r2SCAN+SOC gives a (100) slab of La$_{2}$Cu$_{2}$O$_{5}$ in Pbam, no. 55 (film 5.4 angstroms in thickness) a surface energy γ of 1.61 J/m^2.
HSE12 gives the (001) surface of Au2CuSn4 in C2/m (11.7 Å film) (remark: doubtful: it includes the strain energy of another functional's geometry) a surface energy γ of 0.57 J/m^2.
DFT (LDA) gives a (100) slab of Ag$_{2}$Te$_{2}$Se in C2/m, no. 12 (film 13.8 angstroms in thickness) (remark: doubtful: it includes the strain energy of another functional's geometry) a surface energy γ of 0.52 J/m^2.
SevenNet-l3i5 (machine-learned potential) predicts that the (11-20) surface of BaNi2Si in P63/mmc (10.0 Å film) has a surface energy γ of 0.74 J/m^2.
DFT-r2SCAN gives a (110) slab of MnCo$_{4}$Ga$_{5}$ in P4/mmm, no. 123 (film 4.0 angstroms in thickness) a surface energy γ of 1.36 J/m^2.
DFT-r2SCAN gives a (001) slab of Ta$_{2}$Nb$_{2}$Mn in I4/mmm, no. 139 (film 8.1 angstroms in thickness) a surface energy γ of 2.86 J/m^2.
DFT-r2SCAN gives a (100) slab of Zr$_{2}$Ge in I4/mmm, no. 139 (film 5.8 angstroms in thickness) a surface energy γ of 1.87 J/m^2.
DFT-r2SCAN predicts that a (110) slab of HfWO$_{4}$ in I4$_{1}$md, no. 109 (film 4.8 angstroms in thickness) has a surface energy γ of 1.49 J/m^2.
DFT-r2SCAN gives a (101) slab of HfTa$_{5}$Mo$_{4}$ in P4/mmm, no. 123 (film 9.5 angstroms in thickness) a surface energy γ of 3.01 J/m^2.
optB88-vdW predicts that the (010) surface of Y7Pt2Se2 in Imm2 (22.6 Å film) (remark: doubtful: it includes the strain energy of another functional's geometry) has a surface energy γ of 1.56 J/m^2.
DFT-r2SCAN gives a (100) slab of copper cadmium germanium sulfide in I$\bar{4}$2m, no. 121 (film 5.5 angstroms in thickness) a surface energy γ of 0.81 J/m^2.
DFT-HSE06 predicts that a (11$\bar{2}$0) slab of Pt$_{2}$SnBi in P$\bar{6}$m2, no. 187 (film 8.5 angstroms in thickness) (remark: doubtful: it includes the strain energy of another functional's geometry) has a surface energy γ of 0.88 J/m^2.